{"formula": "Hf3 O8 Zr1", "sg": "P-4m2, no. 115", "case": "(100)-plane biaxial strain: -1.5%", "xc": "DFT (PBE)", "volume [Å³/atom]": 11.2}
{"formula": "InAlPSb", "sg": "R3m", "xc": "DFT (PBE)", "volume [Å³/atom]": 22.6}
{"formula": "Hf2 O6 Pb1 Sr1", "sg": "P4/nbm, no. 125", "xc": "DFT (PBEsol)", "energy of formation [eV/atom]": -3.08}
{"formula": "ferroelectric LiNbO3", "sg": "R3c", "case": "-3% uniaxial strain along [1-100]", "xc": "DFT-LDA", "calculated smallest direct gap [eV]": 3.422, "experiment": "unstrained LiNbO3 (R3c): smallest direct gap 4.3 eV (single crystal, 298 K, direct transition)"}